First-principles data

At the r2SCAN meta-GGA level, GaMg2Li(311) surface in Fm-3m, No. 225 shows a WF of 2.95 eV.

According to r2SCAN meta-GGA, the (201) surface of Mn4FeGa in C2/m has a WF of 4.05 eV.

At the r2SCAN+rVV10 level, the (0001) surface of CsK3 in P63/mmc shows a WF of 2.27 eV.

According to r2SCAN meta-GGA, W2Si(312) surface in I4/mcm, No. 140 has a WF of 4.57 eV.

According to r2SCAN+rVV10, GaSr2(100) surface in C2/m, No. 12 has a WF of 2.84 eV.

According to DFT (PBEsol), cubic Laves phase Ir2Nd(210) surface has a WF of 3.74 eV.

According to r2SCAN meta-GGA, the (111) surface of LuRh3C in Pm-3m has a WF of 4.70 eV.

According to r2SCAN meta-GGA, the (103) surface of SrPd2Al5 in Immm has a WF of 3.90 eV.